compound  system  method  remark  mean length of the bonds involved in the stretch [angstrom]
clean p(2×2)-reconstructed Ge(100) surface with asymmetric dimers  band of the C-H stretch of CH3 bonded to N (the 3rd highest in wavenumber of 3 such; one mode per cell) at the reacting site after the step Hf(NMe2)4 → Hf(NMe2)3* + NMe2*, 1.3 nm² cell  rev-vdW-DF2  the product may have lower forms  1.116